DFT results

## Zr3WMo2N6 (space group P1)
r2SCAN results
average DOS within approximately ±0.4 eV of the Fermi level: 0.250 states/eV per atom

## monoclinic PdPt3Si4 (space group Pm, #6)
PBEsol results
average DOS within approximately ±0.4 eV of the Fermi level: 0.245 states/eV per atom

## diamond cubic elemental silicon(0 0 1) surface, 6.8 Å film, hydrogen-capped
PBEsol results
CBM depth below vacuum: 3.68 eV

## hexagonal Al2Bi2Cu2S3Cl8 (space group P6_3/m, #176), 2D sheet, 2 layers
HSE06 results
computed lowest direct band-gap energy E_dir: 2.263 eV

## orthorhombic Mg4RbKAs2S2 (space group C222, #21)
optB88-vdW results
ΔE_mix vs. I-4m2 RbMg2AsS and I-4m2 KMg2AsS: 2.059 meV/atom

## CaAsP2 (space group C2/m)
PBEsol results
average DOS within approximately ±0.4 eV of the Fermi level: 0.113 states/eV per atom
ΔE_mix vs. C2/m CaAs3 and C2/m CaP3: 38.41 meV/atom

## InGa2Bi3 (space group P3m1), neutral Bi vacancy (next to 4 Ga), 24-atom cell
PBE results
average DOS within approximately ±0.4 eV of the Fermi level: 0.259 states/eV per atom

## Sc2InN3 (space group I4/mmm)
HSE06 results
computed maximum bandgap in the neighbourhood of the Fermi energy: 1.613 eV
computed HOMO-LUMO gap: 1.613 eV

## Sn4C3Ge (space group P3m1), (11-20) surface, 9.4 Å film
r2SCAN results
ionisation energy: 4.60 eV

## rhombohedral In2NP(11-20) surface (space group R3m, #160), 7.6 Å film
r2SCAN results
ionisation energy: 5.35 eV

## MnSb4, (110) film, about 8 Å thick, with Bi for the outermost Sb
PBE results
total magnetic moment per atom: 0.71 μB per atom

## tetragonal InP (indium monophosphide) (space group I-4m2, #119), point defect Sn_{In}, under +2% of biaxial strain in the (001) plane, 1 in 16
PBEsol results
remark: doubtful
substitution energy E_sub: 0.76 eV

## monoclinic CdGeI4 (space group Pm, #6), 2D sheet, 2 layers
HSE06@PBE results
ionisation energy: 6.26 eV

## tetradymite-type Sb2SeTe2 (space group R-3m, #166), neutral point defect V_{Sb}, under +2% of biaxial strain in the (0001) plane, 35-atom cell
PBE+D3(BJ) results
average outward displacement of the defect's nearest neighbors: 0.030 angstrom
maximum host-atom displacement Δr_max: 0.105 angstrom

## AlB2-type hafnium diboride
rSCAN results
average DOS within approximately ±0.4 eV of the Fermi level: 0.095 states/eV per atom

## MgCoO2 (space group Pmn21)
r2SCAN results
remark: not the ground state
max. atomic spin moment m_s: 2.451 Bohr magnetons